1. sinoite (disilicon dinitride oxide), antisite N on the O sublattice (NO), N↑ − N↓ equivalent to 1 μB at q = 0 and 0 μB at q = -1: HSE (remark: such values missed their lab check) Franck–Condon relaxation energy in charge state 0 after a vertical transition from charge state -1 1.06 eV, Huang–Rhys factor for lattice relaxation after the charge-state change -1 → 0, evaluated in charge state 0 17, ħω_eff, charge state q = 0, along the 0/-1 configuration coordinate 55 meV, Franck–Condon relaxation energy in charge state -1 after a vertical transition from charge state 0 1.11 eV, Huang–Rhys factor for lattice relaxation after the charge-state change 0 → -1, evaluated in charge state -1 18, ħω_eff, charge state q = -1, along the 0/-1 configuration coordinate 54 meV